At the r²SCAN+rVV10//rev-vdW-DF2 level, an adlayer of NO on Al-terminated D023-ZrAl3(110) (1.47 nm² cell) (remark: not checked against measurements; the surface itself rearranges; at best metastable in rev-vdW-DF2) shows an adsorption energy per adsorbate averaged over the adlayer, 7.5 per square nanometre, negative if bound of -2.72 eV.
At the rev-vdW-DF2 level, AlCl overlayer on Rh(100) (1.16 nm² surface supercell) (remark: not checked against measurements) shows an adsorption energy per adsorbate averaged over the adlayer, 0.9 per square nanometre, negative if bound of -3.78 eV, an adsorption energy per adsorbate averaged over the adlayer, 6.9 per square nanometre, negative if bound of -3.93 eV, an adsorption energy per adsorbate averaged over the adlayer, 8.6 per square nanometre, negative if bound of -3.82 eV, an adsorption energy per adsorbate averaged over the adlayer, 10.3 per square nanometre, negative if bound of -3.66 eV and an adsorption energy per adsorbate averaged over the adlayer, 11.2 per square nanometre, negative if bound of -3.42 eV.